| formula | space group | functional | result |
|---|---|---|---|
| rhombohedral NaLi2NpBr6 | R3, no. 146 | r2SCAN+rVV10 shifted to the HSE06 gap | RI at 589 nm (polarization ⊥ c) 1.80; refractive index nc at 589 nm 1.81 |
| monoclinic C17H17O5P | P21, no. 4 | r2SCAN+rVV10 shifted to the HSE06 gap | refractive index at 589 nm for light polarized along b 1.63; refractive index at 589 nm for light polarized at 37° to a 1.92; refractive index at 22° from [001] at a wavelength of 589 nm 2.07 |
| Cs2PbBr2F2 | I4/mmm | r2SCAN+rVV10 shifted to the HSE06 gap | RI at 589 nm (polarization ⊥ c) 1.78; refractive index nc at 589 nm 1.97 |
| hexagonal FrTmO2 | P63/mmc, no. 194 | r2SCAN shifted to the HSE06 gap | RI at 589 nm (polarization ⊥ c) 2.04; refractive index nc at 589 nm 1.97 |
| trigonal BaPaTaO6 | P-31c, no. 163 | r2SCAN shifted to the HSE06 gap + SOC | RI at 589 nm (polarization ⊥ c) 1.97; refractive index nc at 589 nm 1.83 |
| triclinic C9H6O8Pb2 | P-1, no. 2 | r2SCAN+rVV10 shifted to the HSE06 gap | refractive index at 589 nm for light polarized at 42° to a 1.78; index of refraction at 589 nm along a principal axis tilted 47° from b 2.05; refractive index at 32° from [001] at a wavelength of 589 nm 2.07 |
| AgRhS2 | R-3m | r2SCAN shifted to the HSE06 gap | RI at 589 nm (polarization ⊥ c) 3.79; refractive index nc at 589 nm 4.22 |
| monoclinic CsRb2Ge2Cl7 | C2/m, no. 12 | r2SCAN+rVV10 shifted to the HSE06 gap | 589 nm index of refraction with vibration direction nearly normal to (001) 2.03; refractive index at 589 nm for light polarized at 5° to a 2.18; refractive index at 589 nm for light polarized along b 2.22 |
| orthorhombic ordered Na2AuAs0.5P0.5 | Amm2, no. 38 | r2SCAN shifted to the HSE06 gap | refractive index along the a axis at 589 nm 1.49; refractive index at 589 nm for light polarized along b 2.91; refractive index nc at 589 nm 3.76 |
| monoclinic MnGaTeO6 | C2/c, no. 15 | r2SCAN+U shifted to the HSE06 gap | refractive index at 589 nm for light polarized along b 2.28; refractive index at 589 nm for light polarized at 28° to a 2.29; refractive index at 27° from [001] at a wavelength of 589 nm 2.34 |
| orthorhombic CuAs4S3Cl | Pbcm, no. 57 | r2SCAN+rVV10 shifted to the HSE06 gap | refractive index along the a axis at 589 nm 2.98; refractive index at 589 nm for light polarized along b 2.97; refractive index nc at 589 nm 2.80 |
| monoclinic Li3BiI6 | C2, no. 5 | r2SCAN+rVV10 shifted to the HSE06 gap | refractive index at 7° from [001] at a wavelength of 589 nm 2.47; 589 nm index of refraction with vibration direction approximately normal to (100) 2.50; refractive index at 589 nm for light polarized along b 2.53 |
| monoclinic K2Sr2NpO6 | C2/m, no. 12 | r2SCAN shifted to the HSE06 gap | n(589 nm, E ⊥ ab) 1.72; refractive index along the a axis at 589 nm 1.79; refractive index at 589 nm for light polarized along b 1.81 |
| SrMnOSe | P21/m | r2SCAN shifted to the HSE06 gap | refractive index at 589 nm for light polarized at 56° to a 2.15; refractive index at 27° from [001] at a wavelength of 589 nm 2.24; refractive index at 589 nm for light polarized along b 2.29 |
| trigonal Ta3SeCl7 | P3m1, no. 156 | r2SCAN+rVV10 shifted to the HSE06 gap | RI at 589 nm (polarization ⊥ c) 2.13; refractive index nc at 589 nm 2.41 |
| K4Ti2(PO4)F9 | P21/c | r2SCAN shifted to the HSE06 gap | refractive index along the a axis at 589 nm 1.55; refractive index at 589 nm for light polarized along b 1.58; n(589 nm, E ⊥ ab) 1.58 |